## c-Si, Ga(Si)–In(Si) center, in its lowest form at each charge
DD-r2SCAN results
lowest eigenvalue of the elastic dipole tensor in charge state -1, with the Fermi level at the VBM (positive for lattice expansion): 3.6 eV
P2 (principal elastic dipole components ordered P1 ≤ P2 ≤ P3, positive = expansive), q = -1, EF = E_VBM: 11.4 eV
P1 in the -1 charge state for EF = Ev (elastic dipole principal values ordered P1 ≥ P2 ≥ P3, positive for dilatation of the crystal): 11.4 eV

## S segregant at the Ta-terminated Cu(111)/WC-type TaN(0001) coincidence interface, one solute atom per 0.66 nm², matched at 4:3 surface cells, rotated by 30°, TaN strained by -0.6% and -0.6%
PBEsol results
remark: not checked against measurements; an idealized interface, with no sites tried inside the TaN
segregation energy at the preferred site with respect to the substitutional position in bulk Cu (negative = exothermic): -0.90 eV